Computed values

Sr2MnFeO6 (strontium manganese iron oxide) in P4/mmm, tetragonal, (001) biaxial strain, ε = -0.75% | DFT (PBEsol) | unit-cell edge length a: 3.765 angstrom | cell length c: 7.638 angstrom | volumetric mass density: 5.860 g/cm³ | nearest-neighbor distance averaged over all atoms: 2.043 angstrom | shortest O–neighbor distance in the first coordination shell: 1.882 angstrom | maximum distance from O to its first-shell neighbors: 1.913 angstrom
LiCuB2C2 in Imm2, orthorhombic, -0.8% [001] uniaxial strain | DFT (PBEsol) | unit-cell edge length a: 2.768 angstrom | unit-cell edge length b: 14.83 angstrom | cell length c: 4.695 angstrom | volumetric mass density: 4.001 g/cm³ | nearest-neighbor distance averaged over all atoms: 1.749 angstrom | shortest B–neighbor distance in the first coordination shell: 1.567 angstrom
Y2CdSe4 (yttrium cadmium selenide) in P3m1, trigonal | DFT (PBEsol) | unit-cell edge length a: 4.669 angstrom | cell length c: 12.13 angstrom | volumetric mass density: 4.397 g/cm³ | nearest-neighbor distance averaged over all atoms: 2.637 angstrom | shortest Se–neighbor distance in the first coordination shell: 2.485 angstrom | maximum distance from Se to its first-shell neighbors: 2.891 angstrom
KBiHf2O6 in Amm2, +1.5% biaxial strain in the (100) plane | DFT (PBEsol) | unit-cell edge length a: 8.154 angstrom | unit-cell edge length b: 5.835 angstrom | cell length c: 5.977 angstrom | volumetric mass density: 8.186 g/cm³ | nearest-neighbor distance averaged over all atoms: 2.130 angstrom | shortest Hf–neighbor distance in the first coordination shell: 2.007 angstrom